| formula | space group | system | method | remark | result |
|---|---|---|---|---|---|
| diffusion of the pair of substitutional Co and a vacancy on Ni sites along the Σ5 (310)[001] symmetric tilt grain boundary in CsCl-type NiAl | - | - | DFT-r2SCAN | not checked against measurements; a lower path may exist | migration barrier along [001] 1.46 eV; migration barrier along [1-30] 3.24 eV; lowest activation energy for migration along the boundary minus that in the bulk -1.74 eV; migration barrier in the easiest direction minus the bulk's, plus the segregation energy -1.78 eV |
| IrSi | #62 | vacancy-mediated Sb diffusion, on Si's site, paired with a vacancy of Si, axes b < a < c | optB86b-vdW on r2SCAN geometries | not checked against measurements; an upper bound; activation energies built on it missed their lab check | migration energy along [010] 1.47 eV; upper-bound activation energy for migration in three dimensions 3.01 eV; highest transition-state energy among the impurity hops, referenced to the ground-state impurity–vacancy complex 1.27 eV |
| Ru2Al3 | I4/mmm | Al migration by the vacancy mechanism, self-diffusion | optB86b-vdW on r2SCAN geometries | not checked against measurements; an upper bound; activation energies built on it missed their lab check | migration energy in the (001) plane 0.77 eV; upper-bound activation energy for migration in three dimensions 3.24 eV |
| ZrB2 | #191 | vacancy-mediated Pd diffusion, on Zr's site, paired with a vacancy of Zr | PBEsol on r2SCAN geometries | not checked against measurements; activation energies built on it missed their lab check | migration energy in the (001) plane 4.59 eV; upper-bound activation energy for migration in three dimensions 8.06 eV; highest transition-state energy among the impurity hops, referenced to the ground-state impurity–vacancy complex 1.30 eV |
| AlIr | #221 | vacancy-mediated Ag diffusion, on Al's site, paired with a vacancy of Al | PBEsol on r2SCAN geometries | not checked against measurements; activation energies built on it missed their lab check | E_m (3D) 2.65 eV; highest transition-state energy among the impurity hops, referenced to the ground-state impurity–vacancy complex 2.65 eV |
| Nb4N3 | #139 | vacancy-mediated Ir diffusion, on Nb's site, paired with a vacancy of Nb | optB86b-vdW on r2SCAN geometries | not checked against measurements; activation energies built on it missed their lab check | migration energy in the (001) plane 3.65 eV; upper-bound activation energy for migration in three dimensions 4.11 eV; highest transition-state energy among the impurity hops, referenced to the ground-state impurity–vacancy complex 2.14 eV |
| HfC | Fm-3m | Rh migration by the vacancy mechanism, on C's site, paired with a vacancy of C | optB86b-vdW on r2SCAN geometries | not checked against measurements; activation energies built on it missed their lab check | E_m (3D) 3.17 eV; highest transition-state energy among the impurity hops, referenced to the ground-state impurity–vacancy complex 1.25 eV |
| WC | #187 | diffusion of interstitial Rh | DFT-r2SCAN | not checked against measurements | migration energy in the (001) plane 1.25 eV; upper-bound activation energy for migration in three dimensions 3.69 eV; highest saddle-point energy along the Rh diffusion path relative to bulk Rh 11.93 eV |